monoclinic V₄CrGa in C2/m, #12 | r2SCAN | magnitude of the Ga quadrupole coupling constant: 4.20 MHz | highest ν_NQR(Ga): 2.17 MHz
monoclinic ZrNbNiSi₂ in C2/m, #12 | r2SCAN | magnitude of the Nb quadrupole coupling constant: 30.8 MHz | highest ν_NQR(Nb): 4.69 MHz | EFG tensor eigenvalue V_zz for Ni: 2.48 ×10²¹ V/m² | η of the EFG at Ni: 0.29 | magnitude of the Ni quadrupole coupling constant: 9.72 MHz | highest ν_NQR(Ni): 4.93 MHz
tetragonal MgZrMn₂Ge₂ in P4mm, #99 | r2SCAN | magnitude of the Zr quadrupole coupling constant: 21.1 MHz | highest ν_NQR(Zr): 6.32 MHz | EFG tensor eigenvalue V_zz for Mn: -2.07 ×10²¹ V/m² | η of the EFG at Mn: 0.22 | magnitude of the Mn quadrupole coupling constant: 16.5 MHz | highest ν_NQR(Mn): 4.90 MHz
monoclinic RbNiNpS₃ in P2₁/m, #11 | r2SCAN+rVV10 | magnitude of the Ni quadrupole coupling constant: 19.8 MHz | highest ν_NQR(Ni): 10.3 MHz
tetragonal ScMgAl₂ in P4/mmm, #123 | r2SCAN | magnitude of the Mg quadrupole coupling constant: 2.26 MHz | highest ν_NQR(Mg): 0.678 MHz | EFG tensor eigenvalue V_zz for Al: 1.82 ×10²¹ V/m² | η of the EFG at Al: 0.78 | magnitude of the Al quadrupole coupling constant: 6.45 MHz | highest ν_NQR(Al): 1.77 MHz
Hf2ZrNi4Bi2Sb2 in I-42m | r2SCAN | magnitude of the Sb quadrupole coupling constant: 95.2 MHz | highest ν_NQR(Sb): 28.5 MHz
hexagonal K₆InS₄Cl in P6₃mc, #186 | r2SCAN+rVV10 | magnitude of the Cl quadrupole coupling constant: 1.44 MHz | highest ν_NQR(Cl): 0.721 MHz
LaAuOSe in Cmme | r2SCAN | magnitude of the O quadrupole coupling constant: 0.191 MHz | highest ν_NQR(O): 0.054 MHz | EFG tensor eigenvalue V_zz for Se: -24.0 ×10²¹ V/m² | η of the EFG at Se: 0.61
monoclinic AsOCl in P2₁/c, #14 | r2SCAN+rVV10 | magnitude of the O quadrupole coupling constant: 7.49 MHz | highest ν_NQR(O): 2.14 MHz | EFG tensor eigenvalue V_zz for Cl: 21.7 ×10²¹ V/m² | η of the EFG at Cl: 0.11 | magnitude of the Cl quadrupole coupling constant: 42.8 MHz | highest ν_NQR(Cl): 21.5 MHz
ZrNb6Cl18 in R-3 | r2SCAN+rVV10 | magnitude of the Nb quadrupole coupling constant: 12.0 MHz | highest ν_NQR(Nb): 2.00 MHz
tetragonal HfMnRh₂ in P4/mmm, #123 | r2SCAN | magnitude of the Mn quadrupole coupling constant: 9.58 MHz | highest ν_NQR(Mn): 2.87 MHz | EFG tensor eigenvalue V_zz for Rh: -7.86 ×10²¹ V/m² | η of the EFG at Rh: 0.08
tetragonal BiAlSCl₄ in I4̄, #82 | r2SCAN+rVV10 | magnitude of the Al quadrupole coupling constant: 4.16 MHz | highest ν_NQR(Al): 1.10 MHz | EFG tensor eigenvalue V_zz for S: -3.52 ×10²¹ V/m² | η of the EFG at S: 0.95 | magnitude of the S quadrupole coupling constant: 5.90 MHz | highest ν_NQR(S): 3.36 MHz
Mg2Pd9As in P4/mmm | r2SCAN | magnitude of the As quadrupole coupling constant: 8.28 MHz | highest ν_NQR(As): 4.14 MHz
Ba3BAsS7 in Pnma | r2SCAN+rVV10 | magnitude of the As quadrupole coupling constant: 7.61 MHz | highest ν_NQR(As): 4.29 MHz
rhombohedral Na₃Cr₃TiSe₈ in R3̄m, #166 | r2SCAN | magnitude of the Cr quadrupole coupling constant: 3.02 MHz | highest ν_NQR(Cr): 1.53 MHz | EFG tensor eigenvalue V_zz for Ti: 0.142 ×10²¹ V/m² | η of the EFG at Ti: 0.00 | magnitude of the Ti quadrupole coupling constant: 0.847 MHz | highest ν_NQR(Ti): 0.181 MHz
tetragonal SrPd₂AsP in I4mm, #107 | r2SCAN | magnitude of the As quadrupole coupling constant: 114 MHz | highest ν_NQR(As): 56.9 MHz | EFG tensor eigenvalue V_zz for P: 5.32 ×10²¹ V/m² | η of the EFG at P: 0.00
rhombohedral Mg₂ZnAl₃ in R3̄m, #166 | r2SCAN | magnitude of the Zn quadrupole coupling constant: 5.84 MHz | highest ν_NQR(Zn): 1.75 MHz | EFG tensor eigenvalue V_zz for Al: -0.38 ×10²¹ V/m² | η of the EFG at Al: 0.29 | magnitude of the Al quadrupole coupling constant: 1.33 MHz | highest ν_NQR(Al): 0.394 MHz
tetragonal MgRuSn₄ in I4/mcm, #140 | r2SCAN | magnitude of the Ru quadrupole coupling constant: 8.02 MHz | highest ν_NQR(Ru): 2.41 MHz | EFG tensor eigenvalue V_zz for Sn: -8.94 ×10²¹ V/m² | η of the EFG at Sn: 0.70
rhombohedral Sr₄InGa₂ in R3̄m, #166 | r2SCAN | magnitude of the Ga quadrupole coupling constant: 3.17 MHz | highest ν_NQR(Ga): 1.58 MHz
tetragonal Sr₂Au₇Bi in P4̄m2, #115 | r2SCAN | magnitude of the Bi quadrupole coupling constant: 368 MHz | highest ν_NQR(Bi): 61.3 MHz
tilasite (CaMg(AsO₄)F) | r2SCAN | magnitude of the Mg quadrupole coupling constant: 6.26 MHz | highest ν_NQR(Mg): 1.77 MHz | EFG tensor eigenvalue V_zz for As: 1.35 ×10²¹ V/m² | η of the EFG at As: 0.90 | magnitude of the As quadrupole coupling constant: 10.2 MHz | highest ν_NQR(As): 5.74 MHz
tetragonal Rb₂Cu₂CrS₄ in P4₂/mcm, #132 | r2SCAN | magnitude of the Cu quadrupole coupling constant: 10.2 MHz | highest ν_NQR(Cu): 5.14 MHz | EFG tensor eigenvalue V_zz for Cr: 0.79 ×10²¹ V/m² | η of the EFG at Cr: 0.00 | magnitude of the Cr quadrupole coupling constant: 2.85 MHz | highest ν_NQR(Cr): 1.43 MHz
tetragonal Ca₆MgAl in I4/mmm, #139 | r2SCAN | magnitude of the Al quadrupole coupling constant: 1.55 MHz | highest ν_NQR(Al): 0.464 MHz
triclinic BaAsF₅ in P1̄, #2 | r2SCAN | magnitude of the As quadrupole coupling constant: 175 MHz | highest ν_NQR(As): 88.0 MHz